DFT results

- pristine Mo(110), surface Mo atom (bonded to 10 Mo, and to F of the adsorbate; 0.1 Å above the adsorbate-free surface's top heavy atom) beside intact adsorbed SiMe3F, adsorbate coverage of 0.89 per nm²: r²SCAN ΔSCF on r²SCAN+rVV10 geometries (remark: its lab check passed, but had no case like this; at best metastable, as a reacted form is lower) core-level Mo 3d5/2 binding energy (from the Fermi level, calibrated to one measured line) 227.84 eV, core-level Mo 3d5/2 binding-energy shift (relative to the substrate's own line) -0.05 eV, initial-state part of the Mo 3d5/2 shift (relative to the substrate's own line) 0.10 eV, final-state (screening) part of the Mo 3d5/2 shift (relative to the substrate's own line) -0.15 eV